DFT results

| Crystal | Space group | Case | Theory | Mean density of states in a window of roughly ±0.2 eV centred on E$_{F}$ [states/eV per atom] |
|---|---|---|---|---|
| Zr$_{8}$W | I4/mmm, #139 | ε$_{biax}$ = -0.5% in the (001) plane | HSE06 | 1.305 |